clean (0001) surface of ruthenium, HfI4 adsorbed on a full inhibitor layer of pyridine (bound by pyridine → pyridine*; 2.5 per nm²), less one molecule per cell,, cell footprint 1.57 nm², gas pressure set to 10 Pa | transition-state theory on rev-vdW-DF2//r2SCAN+rVV10 (remark: not checked against measurements; the inhibitors move aside, over an unknown barrier; with estimated vibrations) | log10 of the equilibrium fractional coverage by the intact molecule at 250 °C, ignoring reactions: 0.0